Crystal	Functional	Nearest-neighbour distance from adsorbate Pt to surface Pt [Å]	Shortest F-Pt distance (adsorbate F, surface Pt) [Å]	Maximum Pt–F bond distance in the adsorbate [Å]
PtF4 adsorbed on Pt(111)	rev-vdW-DF2	2.55	2.24	2.00